First-principles data

With DFT (PBEsol), we obtain for BaHfSb₂O₈ (C2/m) an average volume per atom of 17 Å³/atom.

With r2SCAN meta-GGA, we obtain for La₄GeAsTe₂ (P2/m) (biaxially strained by +1% in the (010) plane) an electronic density of states near the Fermi level (within about 0.2 eV) of 0.333 states/eV per atom, an energy relative to the unstrained structure of 2.304 meV per atom and a half-trace of the in-plane stress tensor (compression negative) of 1.105 GPa.